Simulation summary

2H-AuAlO2 by PBE → minimum optical phonon frequency ω_min at the Γ point (imaginary modes negative) 57.29 cm^-1